{"formula": "α-cristobalite SiO2(101) with 4.9 Si-CH3 per nm²", "case": "etch step (*O)3Si(CH3) + H2O(g) → (*O)3Si(OH) + CH4(g) (H2O replacing CH3), 1.63 nm² cell", "xc": "HSE06-D3(BJ)//r2SCAN+rVV10 with a ωB97M-V cluster correction", "remark": "r2SCAN+rVV10 missed its lab check on barriers", "activation barrier (from the adsorbed state) [eV]": 2.45, "transition-state energy (relative to the separated reactants) [eV]": 2.13, "reverse barrier (from the adsorbed products) [eV]": 3.36, "overall barrier (largest rise from any state to a later one, desorption included) [eV]": 2.45}
{"formula": "helium–hafnium neutral-atom pair in isolation", "case": "lowest electronic state found, head-on collision, by centre-of-mass energy", "xc": "scalar-relativistic PBE0", "remark": "not checked against measurements; lacks spin-orbit coupling, which matters here", "distance of closest approach (at 1 eV) [Å]": 1.716, "distance of closest approach (at 3 eV) [Å]": 1.444, "distance of closest approach (at 10 eV) [Å]": 1.176, "distance of closest approach (at 30 eV) [Å]": 0.925, "distance of closest approach (at 100 eV) [Å]": 0.662}
{"formula": "a-In-Ga-O (cation ratio In:Ga = 2:1)", "case": "O atom (bonded to 2 In and 1 Ga at 1.83 to 2.15 Å), defect-free, quenched sample 1", "xc": "r2SCAN with semicore states", "remark": "such values missed their lab check; a learned potential made the glass", "quadrupole coupling C_Q of ¹⁷O [MHz]": 5.22}
{"formula": "interstitial La in amorphous Al₂SiO₅", "case": "mean over cells' lowest sites", "xc": "r2SCAN+rVV10 on r2SCAN geometries", "remark": "not checked against measurements; a learned potential made the glass; charge or spin leaves the guest in some cells", "transition level above valence band (+1/0) [eV]": 3.43}
{"formula": "low-density amorphous InGaZnO₄ (5.53 g/cm³)", "case": "In atom (with a share of the trapped electrons; neighbours O at 2.16, 2.22, 2.23 and 2.26 Å; nearest metal Zn at 2.95 Å; 2.74 Å from the defect) at interstitial H (charge -1; as a hydroxyl; nearest metals In at 2.6 Å, In at 2.7 Å, In at 2.9 Å, Ga at 3.1 Å and In at 3.3 Å)", "xc": "r2SCAN", "remark": "not checked against measurements; a learned potential made the glass; metals trap two of the electrons, and in HSE06 such forms are almost never as stable as charge +1; without the cell's charged background, about 0.2 eV higher per unit of positive charge; with the core hole its sign may differ", "initial-state In 1s binding-energy shift (relative to its element's mean in the defect-free film) [eV]": 0.27, "initial-state In 1s binding-energy shift (relative to the same atom without the defect) [eV]": 0.09}
{"formula": "amorphous In-Ga oxide (In:Ga = 3:1)", "case": "Ga atom (bonded to 4 O; 3.22 Å from the defect) at interstitial H (charge -1; as H on metal; nearest metals In at 1.7 Å, Ga at 2.3 Å, In at 3.0 Å, Ga at 3.2 Å and Ga at 3.2 Å)", "xc": "r2SCAN", "remark": "not checked against measurements; a learned potential made the glass; the structure isn't a minimum in HSE06; usually not the lowest form at this charge; includes a lasting rearrangement of the glass; without the cell's charged background, about 0.2 eV higher per unit of positive charge; with the core hole its sign may differ", "initial-state Ga 1s binding-energy shift (relative to its element's mean in the defect-free film) [eV]": 0.29, "initial-state Ga 1s binding-energy shift (relative to the same atom without the defect) [eV]": -0.27}
{"formula": "rutile TiO2 with 1 Sc for Ti and 1 Sb for Ti in 8 formula units", "case": "lowest arrangement found, stress-free, space group C2/m", "xc": "LDA", "remark": "not checked against measurements", "theoretical band gap [eV]": 1.99}
{"formula": "CH3NCH2 adsorbed on Si-terminated C49-TiSi2(021) (axes a < c < b)", "xc": "r2SCAN+rVV10//rev-vdW-DF2", "remark": "the same calculation in rev-vdW-DF2 missed its lab check", "adsorption energy (negative if bound) [eV]": -1.88, "formation energy (against CH4(g), NH3(g) and H2(g)) [eV]": 1.61}
{"formula": "clean Cu(111) vs. amorphous SiO₂ with 4.1 OH/nm²", "case": "initial uptake of bis(cyclopentadienyl)cobalt after the inhibitor (dimethylamino)trimethylsilane (100 Pa; a full layer wherever it stays), precursor at 10 Pa", "xc": "transition-state theory on optB88-vdW//r2SCAN+rVV10 (no better than guessing on published processes)", "remark": "r2SCAN+rVV10 missed its lab check on sticking probabilities; first steps on ideal surfaces, not a film's selectivity; one patch of a glass that a learned potential made; the slab has a lower form; this approach missed its lab check on selectivity; uptake on Cu(111) may be too high; uptake on SiO2 is rough", "log10 of the uptake rate on Cu(111) over that on SiO2 (150 °C)": 26.3, "log10 of the uptake rate on Cu(111) over that on SiO2 (250 °C)": 21.1}
{"formula": "InAs", "case": "substitutional Ti on the In site, charge +1, no free-carrier scattering", "xc": "HSE06 (partly with r2SCAN force constants) + T-matrix and Boltzmann transport", "remark": "the same calculation in r2SCAN missed its lab check on dopants that give free carriers; the defect's scattering is probably a little low", "threshold defect concentration (lowering the lattice thermal conductivity at 300 K by 10%) [cm⁻³]": 1.5e+19, "threshold defect concentration (lowering the lattice thermal conductivity at 300 K by 50%) [cm⁻³]": 2.1e+20}
{"formula": "MIM structure with a monoclinic HfO₂(010) dielectric and TiN(001) electrodes", "case": "Ti atom (bonded to 5 N at 1.99 to 2.14 Å and 1 F at 2.16 Å; bonded to the added F; in the electrode's outer plane) at interstitial F (2.0 Å into the monoclinic HfO2(010) from the electrode's outer plane) in a stack", "xc": "PBEsol ΔSCF on r2SCAN geometries", "remark": "atoms' shifts narrowly missed their lab check; one small model of the interface; the stack has a lower, rebuilt form; includes a wider rearrangement of the stack; atoms move off their sites", "core-level Ti 2p binding-energy shift (relative to the same atom without the defect) [eV]": -0.06, "initial-state part of the Ti 2p shift (relative to the same atom without the defect) [eV]": -0.09, "final-state (screening) part of the Ti 2p shift (relative to the same atom without the defect) [eV]": 0.03}
{"formula": "gaseous BN", "case": "name: boron mononitride", "xc": "binary-encounter-Bethe (BEB) theory on Hartree-Fock orbitals with an ωB97M-V threshold", "remark": "not checked against measurements", "peak total electron-impact ionization cross section [Å²]": 3.46, "electron energy at the peak of the ionization cross section [eV]": 76}